Simulation summary

[TPSS] BaSr2Ti3O9 (P3m1) (remark: doubtful: it includes the strain energy of another functional's geometry): enthalpy of mixing ΔH_mix from the R3m end members BaTiO3 and SrTiO3 = 4.750 meV atom⁻¹